| Crystal | Space group | System | Method | Remark | Result |
|---|---|---|---|---|---|
| MnMoH | P3m1, no. 156 | - | DFT (r2SCAN) | - | DOS within ~0.2 eV of E_F 0.692 states/eV per atom; mean Fermi speed 2.925 10⁵ m/s |
| carborundum (SiC) | R3m, no. 160 | pressure: 6 GPa | DFT (r2SCAN) | - | DOS within ~0.2 eV of E_F 0.131 states/eV per atom |
| molybdenum mononitride (MoN) | P63/mmc, no. 194 | -1.6% equibiaxial strain in (0001) | DFT (r2SCAN) | - | DOS within ~0.2 eV of E_F 0.338 states/eV per atom; total energy per atom referenced to zero strain 12.01 meV per atom; average in-plane stress (σ_xx + σ_yy)/2 (tensile > 0) -12.54 GPa |
| In2CuSn | C2/m, no. 12 | pressure: 0.5 GPa | TPSS | - | DOS within ~0.2 eV of E_F 0.399 states/eV per atom; mean Fermi speed 11.00 10⁵ m/s |
| Hf2Ti3N5 | R-3m, no. 166 | +1% equibiaxial strain in (0001) | RPBE | - | DOS within ~0.2 eV of E_F 0.394 states/eV per atom |
| γ-titanium monoaluminide | - | +2.4% (100) biaxial strain, out-of-plane dimension fixed | DFT (PBEsol) | - | DOS within ~0.2 eV of E_F 0.932 states/eV per atom; mean Fermi speed 3.642 10⁵ m/s; total energy per atom referenced to zero strain 14.95 meV per atom; average in-plane stress (σ_xx + σ_yy)/2 (tensile > 0) 6.176 GPa |
| NiCu7 | C2/m, no. 12 | +2.4% (001) biaxial strain, out-of-plane dimension fixed | DFT (PBEsol) | - | DOS within ~0.2 eV of E_F 0.387 states/eV per atom; total energy per atom referenced to zero strain 14.30 meV per atom; average in-plane stress (σ_xx + σ_yy)/2 (tensile > 0) 8.360 GPa |
| PbSn4 | I-4m2, no. 119 | - | DFT (PBE) | doubtful | DOS within ~0.2 eV of E_F 0.139 states/eV per atom |
| Pt3SSe5 | R3, no. 146 | - | r2SCAN+rVV10 | doubtful | DOS within ~0.2 eV of E_F 0.158 states/eV per atom |
| BaSrPb2O6 | P4/mmm, no. 123 | - | DFT (r2SCAN) | doubtful | DOS within ~0.2 eV of E_F 0.067 states/eV per atom |
| Hf2ZrNbN4 | P-6m2, no. 187 | - | DFT (r2SCAN) | - | DOS within ~0.2 eV of E_F 0.386 states/eV per atom |
| Laves phase CsBi2 | Fd-3m | - | DFT-LDA | doubtful: the k-mesh, or the interpolation on it, may be too coarse | DOS within ~0.2 eV of E_F 0.724 states/eV per atom |